Task: estimate the r²SCAN result for oxygen vacancy with incorporated fluorine near the interface between amorphous Al₂O₃ and the amorphous In₃GaZn₂O₈ beneath it (in the amorphous In₃GaZn₂O₈, 6.7 Å away from interface 2) (remark: one site in one model; the defect moves or rebonds away from this site; a lower structure may be missing; not checked against measurements).
Answer: passivation reaction energy referenced to F₂ molecules, with the Fermi level at mid-gap of amorphous In₃GaZn₂O₈ (negative = exothermic) -2.14 eV and DFT reaction energy of HF passivation with 1/2 H₂ by-product, EF at mid-gap in amorphous In₃GaZn₂O₈ (negative values exothermic) 0.67 eV